Task: estimate the r2SCAN result for a (0001) slab of W19KN30 (space group P-6, No. 174).
Answer: vacuum work function 2.67 eV

Q: What does r2SCAN give for Na6Zn3As4O16 (space group I-43d, No. 220)?
A: The density ρ is 3.37 g cm⁻³, the formation energy with respect to competing phases is 8 meV per atom and the cohesive energy is 4.08 eV atom⁻¹.

Task: estimate the r2SCAN result for a (111) slab of PtSi2 (space group Fm-3m, No. 225).
Answer: E_surf 0.85 J/m²

Task: estimate the r2SCAN result for a (0001) slab of Ti6In2N7 (space group P-3m1, No. 164).
Answer: E_surf 0.34 J/m²

Q: What does r2SCAN give for a neutral O vacancy in KMg2V4Si8O24 (space group P2)?
A: The vacancy-induced change in total magnetic moment is 1.88 Bohr magnetons.

Q: What does r2SCAN give for GdHfO2N (space group Pnma)?
A: The E_form is -3.05 eV atom⁻¹.

Q: What does r2SCAN give for a (10-14) slab of GaMo5 (space group P-3m1, No. 164)?
A: The E_surf is 2.79 J/m².

Q: What does r2SCAN give for Sn5Co8Mn3Ba (space group P4/mmm, No. 123)?
A: The E_form is -0.10 eV atom⁻¹.